Simulation summary

## CsHgCdF6 (space group C2/m, #12)
DFT (r2SCAN) results
principal component of the electric field gradient at the mercury site: -11.3 ×10²¹ V/m²
Hg quadrupolar asymmetry parameter ηQ: 0.60

## ThAl (space group Cmcm)
DFT (r2SCAN) results
principal component of the electric field gradient at the thorium site: 5.70 ×10²¹ V/m²
Th quadrupolar asymmetry parameter ηQ: 0.94
Th quadrupolar coupling constant CQ (absolute value): 429 MHz
highest nuclear quadrupole resonance frequency of thorium: 115 MHz
principal component of the electric field gradient at the aluminum site: 0.62 ×10²¹ V/m²
Al quadrupolar asymmetry parameter ηQ: 0.08

## MnRhZn (space group Cm, #8)
r²SCAN + SOC results
orbital moment per Mn atom for M ∥ [1 0 0.88]: 0.017 μB
orbital moment per Rh atom for M ∥ [1 0 0.88]: 0.011 μB
Mn orbital moment for magnetization along the b axis: 0.020 μB

## Cu2FeSn3S8 (space group R-3m, #166)
DFT (r2SCAN) results
mean Cu Bader volume: 14.6 Å3
mean Fe Bader volume: 10.8 Å3
mean Sn Bader volume: 14.8 Å3
mean S Bader volume: 24.5 Å3